Q: What does DFT (r2SCAN) give for interstitial O at the coincidence interface of Pnma NiSi(010) with Ta-terminated WC-type TaN(0001) (area per solute 1.42 nm², supercell with 5:19 surface cells, rotation angle 7.4°, in-plane strains in TaN of 3.5% and -3%) (remark: not checked against measurements; an idealized interface, with no sites tried inside the TaN; the host has moments that may be an artifact; the conductor would break within itself first)?
A: The free-surface segregation energy from its most stable form, which pushes one Ni off its site into an interstice, in bulk NiSi (negative if bound) (solute on the NiSi fracture surface) is -3.99 eV.